PBEsol+DMFT predicts that FeMn [Pm-3m, no. 221] has a maximum PM-phase persistent d-shell moment of 2.629 μB and an instantaneous d-shell moment (maximum over sites) of 3.083 μB.
PBEsol+DMFT gives TiBr2Cl [Amm2, no. 38] (+0.5% isotropic strain within the (100) plane) a maximum PM-phase persistent d-shell moment of 0.525 μB, an instantaneous d-shell moment (maximum over sites) of 1.433 μB and a quasiparticle mass enhancement 1/Z of 1.633.
PBEsol+DMFT predicts that KNi2Se2 [I4/mmm, no. 139] (using the KNi2S2 cell parameters) has a maximum PM-phase persistent d-shell moment of 0.195 μB, an instantaneous d-shell moment (maximum over sites) of 1.040 μB and a quasiparticle mass enhancement 1/Z of 1.601.
PBEsol+DMFT predicts that SrAu3Ni2 [P6/mmm, no. 191] has a maximum PM-phase persistent d-shell moment of 0.328 μB, an instantaneous d-shell moment (maximum over sites) of 0.975 μB and a quasiparticle mass enhancement 1/Z of 2.134.
PBEsol+DMFT gives CuZnF5 [C2/m, no. 12] a maximum PM-phase persistent d-shell moment of 1.820 μB and an instantaneous d-shell moment (maximum over sites) of 1.863 μB.
PBEsol+DMFT predicts that NiBiNO [P4/nmm, no. 129] (under 12 GPa pressure) has a maximum PM-phase persistent d-shell moment of 0.051 μB, an instantaneous d-shell moment (maximum over sites) of 1.079 μB and a quasiparticle mass enhancement 1/Z of 1.184.
PBEsol+DMFT gives Mo3Cu [Pm-3n, no. 223] a maximum PM-phase persistent d-shell moment of 0.129 μB, an instantaneous d-shell moment (maximum over sites) of 1.771 μB and a quasiparticle mass enhancement 1/Z of 1.118.
PBEsol+DMFT gives Sc2Ru4GaZn [P4/mmm, no. 123] a maximum PM-phase persistent d-shell moment of 0.191 μB, an instantaneous d-shell moment (maximum over sites) of 1.464 μB and a quasiparticle mass enhancement 1/Z of 1.211.
PBEsol+DMFT predicts that PdRu6Sn4 [P3m1, no. 156] (under 9 GPa pressure) has a maximum PM-phase persistent d-shell moment of 0.609 μB, an instantaneous d-shell moment (maximum over sites) of 1.662 μB and a quasiparticle mass enhancement 1/Z of 1.424.
PBEsol+DMFT predicts that Ta2MnCuPt12 [I4/mmm, no. 139] has a maximum PM-phase persistent d-shell moment of 4.053 μB and an instantaneous d-shell moment (maximum over sites) of 4.137 μB.
PBEsol+DMFT predicts that HfTi2V2N5 [R3m] has a maximum PM-phase persistent d-shell moment of 1.368 μB, an instantaneous d-shell moment (maximum over sites) of 2.159 μB and a quasiparticle mass enhancement 1/Z of 2.472.
PBEsol+DMFT gives HfPtNi4 [F-43m, no. 216] a maximum PM-phase persistent d-shell moment of 0.142 μB, an instantaneous d-shell moment (maximum over sites) of 1.024 μB and a quasiparticle mass enhancement 1/Z of 1.531.
PBEsol+DMFT gives Fe3GaCd2 [P4/mmm, no. 123] (using the Fe3GaAl2 cell parameters) a maximum PM-phase persistent d-shell moment of 1.501 μB, an instantaneous d-shell moment (maximum over sites) of 2.080 μB and a quasiparticle mass enhancement 1/Z of 2.749.
PBEsol+DMFT predicts that HfTiBr6 [P-31m] has a maximum PM-phase persistent d-shell moment of 1.563 μB and an instantaneous d-shell moment (maximum over sites) of 1.905 μB.
PBEsol+DMFT predicts that Fe3Sn [P63/mmc, no. 194] (using the Fe3Ga cell parameters) has a maximum PM-phase persistent d-shell moment of 1.205 μB, an instantaneous d-shell moment (maximum over sites) of 2.018 μB and a quasiparticle mass enhancement 1/Z of 3.118.
PBEsol+DMFT gives Mn2Fe3Al4 [P-3m1, no. 164] (under 12 GPa pressure) a maximum PM-phase persistent d-shell moment of 1.554 μB, an instantaneous d-shell moment (maximum over sites) of 2.330 μB and a quasiparticle mass enhancement 1/Z of 2.731.
PBEsol+DMFT gives FePd2Ag [P4/mmm, no. 123] a maximum PM-phase persistent d-shell moment of 2.851 μB and an instantaneous d-shell moment (maximum over sites) of 2.984 μB.
PBEsol+DMFT predicts that Fe5RuPd4 [Cmmm, no. 65] has a maximum PM-phase persistent d-shell moment of 2.662 μB and an instantaneous d-shell moment (maximum over sites) of 2.844 μB.
PBEsol+DMFT gives MgRh4Al3 [Cmmm, no. 65] a maximum PM-phase persistent d-shell moment of 0.022 μB, an instantaneous d-shell moment (maximum over sites) of 1.089 μB and a quasiparticle mass enhancement 1/Z of 1.077.
PBEsol+DMFT gives MnN2S2 [P-3m1, no. 164] a maximum PM-phase persistent d-shell moment of 3.183 μB and an instantaneous d-shell moment (maximum over sites) of 3.414 μB.
PBEsol+DMFT gives MoCrPt6 [P4/mmm, no. 123] a maximum PM-phase persistent d-shell moment of 3.944 μB and an instantaneous d-shell moment (maximum over sites) of 4.093 μB.
PBEsol+DMFT gives MoCuO4 [Cmmm] a maximum PM-phase persistent d-shell moment of 0.822 μB and an instantaneous d-shell moment (maximum over sites) of 1.524 μB.
PBEsol+DMFT predicts that Ti5Al3 [I4/mcm] (on the lattice of Zr5Al3) has a maximum PM-phase persistent d-shell moment of 0.537 μB, an instantaneous d-shell moment (maximum over sites) of 1.734 μB and a quasiparticle mass enhancement 1/Z of 1.479.
PBEsol+DMFT gives FeMn5 [P4/mmm, no. 123] a maximum PM-phase persistent d-shell moment of 0.679 μB, an instantaneous d-shell moment (maximum over sites) of 2.151 μB and a quasiparticle mass enhancement 1/Z of 1.833.